Simulation summary

Calculations on Hf3Ir2In3 [P-62m] with r²SCAN yield an abs(C_Q) for Ir of 420 MHz and a maximum iridium nuclear quadrupole resonance (NQR) frequency of 210 MHz.

With r²SCAN, we obtain for MnAuSb₂ [Pm] an abs(C_Q) for Au of 39.3 MHz and a maximum gold nuclear quadrupole resonance (NQR) frequency of 19.8 MHz.

With r²SCAN, we obtain for the 193Ir Mössbauer spectrum of Hf3IrPd2Al3 [P-62m] a QS(Ir) of 1.89 mm/s, an electric field gradient V_zz at Ir of 12.3 ×10²¹ V/m² and an asymmetry parameter η of the Ir EFG tensor of 0.00.

Calculations on La₂Sc₂Si₂N [I4/mmm] with r²SCAN yield an electric field gradient V_zz at La of -0.87 ×10²¹ V/m², an abs(C_Q) for La of 4.35 MHz, a maximum lanthanum nuclear quadrupole resonance (NQR) frequency of 0.931 MHz and an electric field gradient V_zz at Sc of -7.90 ×10²¹ V/m².

With HSE06 + spin-orbit coupling, we obtain for holes in Cu2MgSiSe4 [I-42m] a Seebeck coefficient S at T = 900 K and doping concentration 1e+18 cm⁻³ of 734 μV K⁻¹, a Seebeck coefficient S at T = 900 K and doping concentration 1e+19 cm⁻³ of 536 μV K⁻¹, a Seebeck coefficient S at T = 900 K and doping concentration 1e+20 cm⁻³ of 343 μV K⁻¹ and a Seebeck coefficient S at T = 900 K and doping concentration 1e+21 cm⁻³ of 178 μV K⁻¹.

Calculations on gold-197 Mössbauer spectra of CaAuZnGe₂ [I4̄m2] with r²SCAN yield a QS(Au) of -1.01 mm/s, an electric field gradient V_zz at Au of -9.53 ×10²¹ V/m² and an asymmetry parameter η of the Au EFG tensor of 0.00.

With r²SCAN, we obtain for AuSn₃As₂ [Immm] an electric field gradient V_zz at Au of -5.71 ×10²¹ V/m², an asymmetry parameter η of the Au EFG tensor of 0.64, an abs(C_Q) for Au of 75.6 MHz and a maximum gold nuclear quadrupole resonance (NQR) frequency of 40.3 MHz.

Calculations on iridium-193 Mössbauer spectra of BaSrIrCu [R3m] with r²SCAN+rVV10 yield a QS(Ir) of 2.59 mm/s, an electric field gradient V_zz at Ir of 16.8 ×10²¹ V/m² and an asymmetry parameter η of the Ir EFG tensor of 0.00.